DFT results

Task: estimate the r²SCAN+U shifted to the HSE06 gap result for CoZrSbO6 [P42nm].
Answer: refractive index at 589 nm (across c) 2.26 and refractive index at 589 nm (along c) 2.29

Task: estimate the r²SCAN+rVV10 shifted to the HSE06 gap result for the gold zirconium telluride Au2ZrTe3 [C2/m].
Answer: refractive index at 589 nm (along b) 3.93, refractive index at 589 nm (perpendicular to the ab plane) 4.06 and refractive index at 589 nm (along a) 4.31

Task: estimate the r²SCAN shifted to the HSE06 gap result for K3Sr2TaO6 [C2/m].
Answer: refractive index at 589 nm (nearly perpendicular to the ab plane) 1.82, refractive index at 589 nm (at 3° from a) 1.85 and refractive index at 589 nm (along b) 1.85

Task: estimate the r²SCAN shifted to the HSE06 gap result for Na3Cm2(BO3)3 [Amm2].
Answer: refractive index at 589 nm (along a) 1.78, refractive index at 589 nm (along b) 1.78 and refractive index at 589 nm (along c) 1.77

Task: estimate the r²SCAN shifted to the HSE06 gap result for BaSi2O5 [Pnma].
Answer: refractive index at 589 nm (along a) 1.63, refractive index at 589 nm (along b) 1.62 and refractive index at 589 nm (along c) 1.61
When it is measured, the refractive index is 1.617 (sanbornite (β, orthorhombic), at 589 nm, single value for biaxial crystal).

Q: What does r²SCAN+rVV10 shifted to the HSE06 gap give for Cs2CdBrCl3 [Immm]?
A: The refractive index at 589 nm (along a) is 1.73, the refractive index at 589 nm (along b) is 1.76 and the refractive index at 589 nm (along c) is 1.74.

Q: What does r²SCAN+rVV10 shifted to the HSE06 gap give for the rubidium potassium uranium sulfide Rb2KUS4 [P2/m]?
A: The refractive index at 589 nm (at 53° from a) is 2.04, the refractive index at 589 nm (along b) is 2.25 and the refractive index at 589 nm (at 35° from c) is 2.33.

Q: What does r²SCAN shifted to the HSE06 gap + SOC give for Tl3Bi(PO4)2 [P-3m1]?
A: The refractive index at 589 nm (across c) is 2.12 and the refractive index at 589 nm (along c) is 2.10.

Q: What does r²SCAN shifted to the HSE06 gap give for scheelite SrWO4 [I41/a]?
A: The refractive index at 589 nm (across c) is 1.95 and the refractive index at 589 nm (along c) is 1.92.
In the lab, it shows a refractive index of 1.8618 (at 589 nm, in the basal plane) and a refractive index of 1.8719 (at 589 nm, along c).

Q: What does r²SCAN+U shifted to the HSE06 gap give for CoMnCrO4 [P4122]?
A: The refractive index at 589 nm (across c) is 2.52 and the refractive index at 589 nm (along c) is 2.21.

Q: What does r²SCAN+rVV10 shifted to the HSE06 gap give for ordered BaTe0.5S0.5 [P63/mmc]?
A: The refractive index at 589 nm (across c) is 2.40 and the refractive index at 589 nm (along c) is 2.41.

Q: What does r²SCAN+rVV10 shifted to the HSE06 gap give for the potassium lanthanum bismuth sulfide K2LaBiS4 [P2/m]?
A: The refractive index at 589 nm (nearly perpendicular to the ab plane) is 2.44, the refractive index at 589 nm (at 3° from a) is 2.67 and the refractive index at 589 nm (along b) is 2.72.

Q: What does r²SCAN+rVV10 shifted to the HSE06 gap give for C5H8N6OS2 [P-1]?
A: The refractive index at 589 nm (at 49° from a) is 1.66, the refractive index at 589 nm (at 32° from b) is 1.86 and the refractive index at 589 nm (at 23° from c) is 2.20.

Task: estimate the r²SCAN shifted to the HSE06 gap result for La2MnO2Se2 [Cmc21].
Answer: refractive index at 589 nm (along a) 2.57, refractive index at 589 nm (along b) 2.64 and refractive index at 589 nm (along c) 2.48

Task: estimate the r²SCAN+U shifted to the HSE06 gap result for α-chromium phosphate.
Answer: refractive index at 589 nm (along a) 1.75, refractive index at 589 nm (along b) 1.83 and refractive index at 589 nm (along c) 1.80

Q: What does r²SCAN+rVV10 shifted to the HSE06 gap give for C11H15N3O3S [P-1]?
A: The refractive index at 589 nm (at 25° from c) is 1.65, the refractive index at 589 nm (at 54° from a) is 1.78 and the refractive index at 589 nm (at 44° from a) is 2.05.

Q: What does r²SCAN shifted to the HSE06 gap give for skutterudite Ge3Ir2Se3?
A: The refractive index at 589 nm (across c) is 4.07 and the refractive index at 589 nm (along c) is 4.10.

Q: What does r²SCAN shifted to the HSE06 gap give for the silver zinc fluoride AgZn3F8 [Cm]?
A: The refractive index at 589 nm (along b) is 1.60, the refractive index at 589 nm (at 36° from c) is 1.65 and the refractive index at 589 nm (at 43° from a) is 1.94.

Task: estimate the r²SCAN shifted to the HSE06 gap result for the potassium copper neptunium sulfide KCuNpS3 [Cmcm].
Answer: refractive index at 589 nm (along a) 3.37, refractive index at 589 nm (along b) 2.35 and refractive index at 589 nm (along c) 3.21

Task: estimate the r²SCAN+rVV10 shifted to the HSE06 gap result for C10H13BrO2 [P21].
Answer: refractive index at 589 nm (nearly perpendicular to the bc plane) 1.62, refractive index at 589 nm (along b) 1.68 and refractive index at 589 nm (at 7° from c) 1.87

Task: estimate the r²SCAN+U+rVV10 shifted to the HSE06 gap result for the cerium manganese iodide CeMn2I8 [C2/m].
Answer: refractive index at 589 nm (along b) 2.17, refractive index at 589 nm (at 37° from a) 2.35 and refractive index at 589 nm (at 12° from c) 2.54

Task: estimate the r²SCAN+rVV10 shifted to the HSE06 gap result for C26H16N8O4 [P-1].
Answer: refractive index at 589 nm (at 41° from b) 1.68, refractive index at 589 nm (at 7° from c) 3.11 and refractive index at 589 nm (at 42° from a) 3.35

Task: estimate the r²SCAN+rVV10 shifted to the HSE06 gap result for ordered K0.5Li0.5BBr4 [R-3].
Answer: refractive index at 589 nm (across c) 1.87 and refractive index at 589 nm (along c) 1.86

Task: estimate the r²SCAN shifted to the HSE06 gap result for AgAl(SeO4)2 [P-3].
Answer: refractive index at 589 nm (across c) 1.80 and refractive index at 589 nm (along c) 1.79

Task: estimate the r²SCAN+rVV10 shifted to the HSE06 gap result for C15H12O5 [P-1].
Answer: refractive index at 589 nm (nearly perpendicular to the bc plane) 1.54, refractive index at 589 nm (at 45° from c) 2.04 and refractive index at 589 nm (at 41° from b) 2.24

Q: What does r²SCAN shifted to the HSE06 gap give for KNaNdTaO5 [P4/nmm]?
A: The refractive index at 589 nm (across c) is 1.86 and the refractive index at 589 nm (along c) is 1.85.

Q: What does r²SCAN+U shifted to the HSE06 gap give for Sr2MnTeO6 [P21/c]?
A: The refractive index at 589 nm (along b) is 2.01, the refractive index at 589 nm (at 12° from a) is 2.01 and the refractive index at 589 nm (at 23° from c) is 2.02.

Task: estimate the r²SCAN shifted to the HSE06 gap result for the scandium tungsten oxide Sc2WO6 [P321].
Answer: refractive index at 589 nm (across c) 2.25 and refractive index at 589 nm (along c) 2.21

Q: What does r²SCAN shifted to the HSE06 gap give for BaHgF4 [C2/c]?
A: The refractive index at 589 nm (nearly perpendicular to the ab plane) is 1.58, the refractive index at 589 nm (along b) is 1.61 and the refractive index at 589 nm (at 8° from a) is 1.63.

Q: What does r²SCAN+rVV10 shifted to the HSE06 gap give for BaPb2P2 [R-3m]?
A: The refractive index at 589 nm (across c) is 4.61 and the refractive index at 589 nm (along c) is 3.78.

Q: What does r²SCAN shifted to the HSE06 gap give for KSrNb2O6F [Immm]?
A: The refractive index at 589 nm (along a) is 1.95, the refractive index at 589 nm (along b) is 1.96 and the refractive index at 589 nm (along c) is 1.92.

Task: estimate the r²SCAN shifted to the HSE06 gap result for K3Zn2Cl2F5 [I4/mmm].
Answer: refractive index at 589 nm (across c) 1.57 and refractive index at 589 nm (along c) 1.61